crystal, case, functional, remark, quadrupole coupling C_Q of ¹⁷O [MHz], field-gradient asymmetry η
InGaZnO4 in a low-density amorphous state at 4.75 g/cm³, "O atom (bonded to 2 In and 1 Ga at 1.84 to 2.13 Å), defect-free quenched configuration #4", r2SCAN, such values missed their lab check; a learned potential made the glass, 4.50, 0.45